Calculated properties

Calculations on interstitial Zn at the perfect screw dislocation in silicon (Fd-3m, #227) (Burgers vector 1/2⟨110⟩, line along ⟨110⟩, core structure: glide set, reconstructed with a double period, one defect per 15.4 Å of line) with HSE06 on r2SCAN geometries (remark: the same calculation in r2SCAN missed its lab check; the clean core has a lower form, which was corrected for) yield a dislocation binding energy for a Fermi level 0.22 eV above the valence band maximum, positive if attractive of 1.02 eV and a dislocation binding energy for a Fermi level 0.95 eV above the valence band maximum, positive if attractive of 1.59 eV. Calculations on Mg replacing Si at the C-core Frank partial of vacancy type in silicon carbide (P63mc, #186) (4H polytype, Burgers vector 1/4[0001], line along ⟨11-20⟩, fault plane (0001), lowest core structure found, one defect per 12.3 Å of line) with HSE06 on r2SCAN geometries (remark: the same calculation in r2SCAN missed its lab check in Si; the clean core has a lower form, which was corrected for; the core shifts or is rebuilt, so it depends on the defects' spacing) yield an Eb to the dislocation (Eb > 0 attractive), EF at midgap, q_core = -1, q_bulk = -2 of 2.47 eV, an Eb to the dislocation (q = +1, Eb > 0 attractive) of 4.74 eV, an Eb to the dislocation (q = 0, Eb > 0 attractive) of 3.77 eV, an Eb to the dislocation (q = -1, Eb > 0 attractive) of 2.89 eV and an Eb to the dislocation (q = -2, Eb > 0 attractive) of 1.90 eV.